Simulation summary

| Compound | Symmetry | Case | experimental value | Method | Result |
|---|---|---|---|---|---|
| trigonal Ba3P2O2Te6 | P-3m1 | - | - | hybrid DFT (HSE06) | calculated bandgap energy 0.45 eV |
| trigonal TiSi3C4 | P3m1 | pressurized to 5 GPa | - | DFT (PBEsol) | lowest q = 0 optical phonon frequency ν_opt (minus sign if imaginary) 101.4 1/cm; isotropic average of the lattice thermal conductivity tensor at 300 K 130.4 W m-1 K-1; lattice thermal conductivity κ_⊥ (normal to c) at 300 K 171.2 W m-1 K-1; lattice thermal conductivity in the c direction at 300 K 48.75 W m-1 K-1; Tr(κ_L)/3 at 300 K with zero isotopic mass variance 147.8 W m-1 K-1 |
| tetragonal Ti2PdCoZn2In2 | P-4m2 | - | - | DFT (PBEsol) | V/N 15.3 Å3/atom |
| monoclinic aluminium orthophosphate | P2_1 | - | AlPO4 (phase not stated): formation enthalpy = -1733.8 kJ/mol (single crystal, 298 K) | MACE-MPA-0 (machine-learned potential) | formation enthalpy -2.84 eV/atom |